Calculated properties

Task: estimate the rev-vdW-DF2 result for the reaction CHCHCCHC* → CHCHCCC* + H* on Al/Cu-terminated η2-CuAl(001) (axes b < c < a).
Answer: TS C···H distance (bond cleavage) 1.72 angstrom, absolute value of the transition-state imaginary frequency, frozen slab 732 cm^-1, transition-state net Bader charge of the adsorbate -2.98 e and ZPE(TS) − ZPE(reactant state) -0.16 eV

Q: What does r2SCAN+rVV10 give for a free-standing (011) slab of polar orthorhombic (Pca21) ZrO$_2$ with 8 cation layers (unpassivated film, in-plane lattice biaxially strained by -3%, c is the polar axis) (remark: not checked against measurements; it may have no barrier to the lower form; only metastable)?
A: The mean bond length in cation plane 7 from the P+ surface is 2.119 angstrom and the mean bond length in cation plane 8 from the P+ surface is 2.082 angstrom.

Q: What does LAK ΔSCF on r2SCAN geometries give for a metal with a share of the trapped electrons at an O vacancy holding one H (charge -1; with two electrons trapped on metals) in amorphous ternary oxide containing indium and zinc in a mole ratio of 1 to 1 (remark: not checked against measurements; a learned potential made the glass; most sites may ionize in a larger cell; some sites aren't minima in HSE06; most sites are probably less stable than at charge +1)?
A: The 1-standard-deviation spread of the In 3d XPS chemical shift over the 20 sites at which that atom is indium is 0.28 eV.

Task: estimate the ωB97M-V//r2SCAN+rVV10 result for the ligand transfer F* + SiHCl(CH3)2 → Cl* + SiHF(CH3)2, which hands Cl to a top Ga atom (originally bonded to 3 N and 3 F) on GaN(0001) with three F for every four top Ga atoms (1.40 nm² surface cell) (remark: r2SCAN+rVV10 missed its lab check on barriers; a barrierless path may exist; a higher saddle may lie on the way; a more strongly bound state lies off this path; other bonds change too; the polar slab has an unscreened field).
Answer: overall energy barrier, desorption included (largest energy rise from any state to any later state) 1.29 eV